Simulation summary

According to LDA, the (001) surface of Cr6Rh5Pt in Immm (5.6 Å film) (remark: doubtful) has a work function φ of 4.83 eV. At the GAM level, the (10-10) surface of CaVGe3 in P63/mmc (21.3 Å film) shows a work function φ of 3.86 eV. At the PBEsol level, HfZr2C3(001) surface in #139 (13.9 Å slab) shows a work function φ of 4.06 eV. At the LDA level, ScPdGa(001) surface in #62 (7.5 Å slab) shows a work function φ of 4.36 eV. At the PBEsol level, Nb5Cu(101) surface in #123 (12.4 Å slab) shows a work function φ of 3.57 eV. At the vdW-DF3-opt2 level, Mg2LaPd2(100) surface in #139 (10.3 Å slab) shows a work function φ of 3.71 eV. According to WC, CsCl-type CaHg(110) surface (15.8 Å slab) has a work function φ of 3.22 eV. At the optB88-vdW level, a (010) film of Hf2ZrIn3 (about 13 Å thick ({110} on the underlying tetragonal axes), with Cd for the outermost In) shows a work function φ of 4.01 eV. At the HISS level, the (001) surface of Pd4Ag in Immm (20.8 Å film) shows a work function φ of 5.14 eV. At the HSE06 level, Zr2N(001) surface in #141 (7.1 Å slab) shows a work function φ of 3.29 eV. According to HSE06, a slab cut parallel to the (110) plane of Ca4ZrPd5 (≈10-Å-thick layer, film plane {110} in the underlying cubic frame, outermost Ca exchanged for La) has a work function φ of 2.90 eV. At the LDA level, Ag7Cu(100) surface in #65 (15.5 Å slab) shows a work function φ of 4.71 eV.